the gas-phase ligand exchange NbBr5 + SiH2I2 → NbBr4I + SiH2BrI by r2SCAN-D4//ωB97X-D3(BJ) (remark: not checked against measurements) -> enthalpy of reaction at 298 K -0.6 kJ mol⁻¹